{"compound": "Ge₂Sb₂Se₂Te₃", "space_group": "#8", "system": "biaxial ε∥ = +1.5%, (001) plane", "method": "LDA", "half-trace of the in-plane stress tensor (compression negative) [GPa]": 1.912}
{"compound": "Ge15Si", "space_group": "P3m1", "system": "+2.4% biaxial strain in the (0001) plane", "method": "PBE", "half-trace of the in-plane stress tensor (compression negative) [GPa]": 3.249}
{"compound": "InN₄Sc₂Y", "space_group": "#119", "system": "+2.4% (110) biaxial strain, out-of-plane dimension fixed", "method": "PBE", "half-trace of the in-plane stress tensor (compression negative) [GPa]": 9.206}
{"compound": "Co₅RhW₂", "space_group": "#38", "system": "biaxial ε∥ = +3%, (100) plane", "method": "PET-OMat-S (machine-learned potential)", "half-trace of the in-plane stress tensor (compression negative) [GPa]": 13.59}
{"compound": "GeSn₂Te₃", "space_group": "#164", "system": "+2% (112̄0) biaxial strain, out-of-plane dimension fixed", "method": "r2SCAN", "half-trace of the in-plane stress tensor (compression negative) [GPa]": 2.110}
{"compound": "PtSiV₆", "space_group": "#200", "system": "-2.25% (001) biaxial strain, out-of-plane dimension fixed", "method": "PBE", "half-trace of the in-plane stress tensor (compression negative) [GPa]": -12.32}
{"compound": "Ge2Ga2Te5", "space_group": "P-3m1", "system": "+2% biaxial strain in the (0001) plane", "method": "LDA", "half-trace of the in-plane stress tensor (compression negative) [GPa]": 1.530}
{"compound": "CaCuP", "space_group": "#194", "system": "biaxial ε∥ = -1%, (0001) plane", "method": "PBEsol", "remark": "doubtful", "half-trace of the in-plane stress tensor (compression negative) [GPa]": -2.107}
{"compound": "Al₅CuIr", "space_group": "#187", "system": "biaxial ε∥ = +4.5%, (0001) plane", "method": "PBE", "half-trace of the in-plane stress tensor (compression negative) [GPa]": 4.886}
{"compound": "CGePbSn", "space_group": "#115", "system": "biaxial ε∥ = -2.4%, (001) plane", "method": "PBE+D3(BJ)", "half-trace of the in-plane stress tensor (compression negative) [GPa]": -1.690}
{"compound": "AuMgPbY", "space_group": "#216", "system": "biaxial ε∥ = -1%, (001) plane", "method": "AM05", "half-trace of the in-plane stress tensor (compression negative) [GPa]": -0.712}
{"compound": "Sn4SiGe3", "space_group": "P3m1", "system": "+3% biaxial strain in the (0001) plane", "method": "PBEsol", "half-trace of the in-plane stress tensor (compression negative) [GPa]": 3.292}
{"compound": "S₃W", "space_group": "#221", "system": "biaxial ε∥ = +2.4%, (111) plane", "method": "PBEsol", "half-trace of the in-plane stress tensor (compression negative) [GPa]": 2.487}
{"compound": "KBiHf2O6", "space_group": "Amm2", "system": "+3% biaxial strain in the (001) plane", "method": "PBE", "half-trace of the in-plane stress tensor (compression negative) [GPa]": 7.952}
{"compound": "ordered GaAs₀.₂₅Sb₀.₇₅", "space_group": "#160", "system": "+4.5% (0001) biaxial strain, out-of-plane dimension fixed", "method": "PBE+D3(BJ)", "half-trace of the in-plane stress tensor (compression negative) [GPa]": 4.745}
{"compound": "ordered Ge₀.₂₅Si₀.₇₅O₂", "space_group": "#143", "system": "+2% (101̄0) biaxial strain, out-of-plane dimension fixed", "method": "PBE", "half-trace of the in-plane stress tensor (compression negative) [GPa]": 3.260}
{"compound": "Ag₂InSn", "space_group": "#65", "system": "biaxial ε∥ = -2%, (010) plane", "method": "PBE", "half-trace of the in-plane stress tensor (compression negative) [GPa]": -2.216}
{"compound": "AlTaO4", "space_group": "C2/m", "system": "-3.6% biaxial strain in the (001) plane", "method": "PBEsol", "half-trace of the in-plane stress tensor (compression negative) [GPa]": -16.23}
{"compound": "C₄Cs₄CuRh", "space_group": "#164", "system": "biaxial ε∥ = +4.5%, (112̄0) plane", "method": "PBEsol", "half-trace of the in-plane stress tensor (compression negative) [GPa]": 4.712}
{"compound": "PdSSe", "space_group": "#29", "system": "+3% (010) biaxial strain, out-of-plane dimension fixed", "method": "rev-vdW-DF2", "half-trace of the in-plane stress tensor (compression negative) [GPa]": 5.584}
{"compound": "PrNi2B2C", "space_group": "I4/mmm", "system": "+1.2% biaxial strain in the (110) plane", "method": "PBEsol", "half-trace of the in-plane stress tensor (compression negative) [GPa]": 4.002}
{"compound": "Ag₂O₇P₂Pd", "space_group": "#15", "system": "biaxial ε∥ = -2%, (010) plane", "method": "LDA", "remark": "doubtful: it relaxed to a cell whose proportions differ from the given one's by over 8%", "half-trace of the in-plane stress tensor (compression negative) [GPa]": -0.927}
{"compound": "K2HgO2", "space_group": "I4/mmm", "system": "-1% biaxial strain in the (110) plane", "method": "PBEsol", "half-trace of the in-plane stress tensor (compression negative) [GPa]": -0.965}
{"compound": "AgAlCuPt", "space_group": "#47", "system": "+2% (001) biaxial strain, out-of-plane dimension fixed", "method": "PBEsol", "remark": "doubtful", "half-trace of the in-plane stress tensor (compression negative) [GPa]": 6.899}
{"compound": "Hf₃N₄Nb", "space_group": "#166", "system": "biaxial ε∥ = -3%, (0001) plane", "method": "PBE", "half-trace of the in-plane stress tensor (compression negative) [GPa]": -14.41}
{"compound": "O₃W", "space_group": "#113", "system": "+1.5% (001) biaxial strain, out-of-plane dimension fixed", "method": "PBE", "half-trace of the in-plane stress tensor (compression negative) [GPa]": 4.381}
{"compound": "CuMn₆Pt₅", "space_group": "#47", "system": "biaxial ε∥ = -2.4%, (010) plane", "method": "PBE", "remark": "doubtful", "half-trace of the in-plane stress tensor (compression negative) [GPa]": -2.801}
{"compound": "MgCd5S3Te3", "space_group": "Pm", "system": "+3.6% biaxial strain in the (001) plane", "method": "PBE", "half-trace of the in-plane stress tensor (compression negative) [GPa]": 2.555}
{"compound": "Sn5SiGe6", "space_group": "P3m1", "system": "-1% biaxial strain in the (11-20) plane", "method": "PBEsol", "half-trace of the in-plane stress tensor (compression negative) [GPa]": -1.158}
{"compound": "CdO₃Sn", "space_group": "#155", "system": "biaxial ε∥ = +3%, (0001) plane", "method": "PBEsol", "half-trace of the in-plane stress tensor (compression negative) [GPa]": 8.299}
{"compound": "ordered Sc₀.₅In₀.₂₅Ga₀.₂₅N", "space_group": "#11", "system": "-2.4% (001) biaxial strain, out-of-plane dimension fixed", "method": "PBEsol", "half-trace of the in-plane stress tensor (compression negative) [GPa]": -13.54}
{"compound": "BaCuO₄Pb", "space_group": "#107", "system": "biaxial ε∥ = +1.5%, (100) plane", "method": "PBEsol", "remark": "doubtful", "half-trace of the in-plane stress tensor (compression negative) [GPa]": 2.301}